Simulation summary

Task: estimate the r²SCAN on HSE06 geometries result for an Ag interstitial (Agᵢ) in alpha-quartz silicon(IV) oxide [P3₂21] (charge +2, spin 1/2, about C2 symmetry, nucleus: O with 2 Si at 1.69 Å and 1 Ag at 2.06 Å, 2.06 Å from the atom with the most spin, mean of 2 alike) (remark: in a test radical the isotropic part was over 25% off the all-electron value).
Answer: ¹⁷O hyperfine coupling (Axx + Ayy + Azz)/3 -42.0 MHz and ¹⁷O anisotropic HFCC A_aniso (A∥ = A_iso + 2A_aniso) -22.6 MHz